Calculated properties

[DFT (r2SCAN)] ThMn2Co3 (P6/mmm), (21-31) surface: γ_surf = 1.82 J/m2
[r2SCAN+U] (31-1) Mn3Ca2O8 surface (C2/m, #12): γ_surf = 1.02 J/m2
[DFT (r2SCAN)] Co2Al2Si (P-3m1), (01-11) surface, no spin: γ_surf = 1.99 J/m2
[r2SCAN+rVV10] (010) ZnTbKTe3 surface (Cmcm, #63): γ_surf = 0.28 J/m2
[DFT (r2SCAN)] (10-10) Er5Ge3C surface (P63/mcm, #193): γ_surf = 1.40 J/m2
[DFT (r2SCAN)] (101) Cd4Ge2O10 surface (Imm2, #44): γ_surf = 0.56 J/m2
[r2SCAN+rVV10] (010) monoclinic MgBa2Si2O7 surface: γ_surf = 0.96 J/m2
[DFT (r2SCAN)] (101) Al3Pt4Sc2 surface (Cmce, #64): γ_surf = 1.62 J/m2
[DFT (r2SCAN)] (01-1) Y2Ge2O7 surface (P-1, #2): γ_surf = 1.01 J/m2
[DFT (r2SCAN)] (010) Er2K2B2TeO10 surface (P21/c, #14): γ_surf = 0.63 J/m2
[r2SCAN+rVV10] Pd20Te7 (R-3), (2-1-13) surface: γ_surf = 1.22 J/m2
[r2SCAN+rVV10] (11-1) NbBr4 surface (C2/m, #12): γ_surf = 0.28 J/m2
[r2SCAN+U] (111) double perovskite WNiBa2O6 surface (remark: may be polar): γ_surf = 1.70 J/m2
[DFT (r2SCAN)] (101) Pd2LuSi surface (Pnma, #62): γ_surf = 1.54 J/m2
[DFT (r2SCAN)] (101) MoInO3 surface (P-1, #2): γ_surf = 0.49 J/m2
[DFT (r2SCAN)] (321) BiTlTi6 surface (Pm-3, #200): γ_surf = 1.63 J/m2
[DFT (r2SCAN)] (21-30) Co19Y5P12 surface (P-62m, #189): γ_surf = 2.02 J/m2
[DFT (r2SCAN)] (101) Al2CaO4 surface (P21/m, #11): γ_surf = 1.22 J/m2
[r2SCAN+rVV10] (010) Ga4P3N surface (Amm2, #38): γ_surf = 0.95 J/m2
[DFT (r2SCAN)] (11-20) Al3PdNb2 surface (P63/mmc, #194): γ_surf = 2.20 J/m2
[DFT (r2SCAN)] Ag3Al (R3), (01-12) surface: γ_surf = 1.11 J/m2
[r2SCAN+rVV10] (0001) Bi4Mg5Ba surface (P-3m1, #164): γ_surf = 0.40 J/m2
[DFT (r2SCAN)] (120) Zr6ON2 surface (Pnnm, #58): γ_surf = 1.82 J/m2
[DFT (r2SCAN)] InGa3N4 (Cm), (31-3) surface: γ_surf = 1.68 J/m2
[r2SCAN+rVV10] (10-1) Sc2CaTe4 surface (P2/m, #10) (remark: may be polar): γ_surf = 0.58 J/m2
[DFT (r2SCAN)] (001) LaRbSe4 surface (P4/nbm, #125): γ_surf = 0.32 J/m2
[DFT (r2SCAN)] (100) Sr4GeN4 surface (P21/c, #14): γ_surf = 0.92 J/m2
[DFT (r2SCAN)] (210) Zr3Mg surface (Pm-3n, #223): γ_surf = 1.54 J/m2
[r2SCAN+rVV10] (010) BiHf surface (Cmcm, #63): γ_surf = 0.84 J/m2
[r2SCAN+rVV10] α-CoI2 (P-3m1), (10-13) surface: γ_surf = 0.25 J/m2
[DFT (r2SCAN)] (100) V2EuK3O8 surface (P21/m, #11) (remark: may be polar): γ_surf = 0.61 J/m2
[DFT (r2SCAN)] (0001) GaBaIO6 surface (P312, #149): γ_surf = 0.91 J/m2